First-principles data

[GGA-PBEsol] cubic Mo3Si (Pm-3n), anti-site disordering, long-range order parameter 0.75, where 1 is ordered and 0 random: shortest distance from Si to the nearest Si = 2.52 Å, shortest distance from Si to the nearest Mo = 2.37 Å, shortest distance from Mo to the nearest Mo = 2.39 Å